* Cu5FePt2 (I4/mmm): BEEF-vdW (remark: not the ground state; doubtful: the cell and its end members may not have kept one structure) energy relative to the composition-weighted average of Fe3Pt and Cu3Pt in their Pm-3m forms 37.70 meV atom⁻¹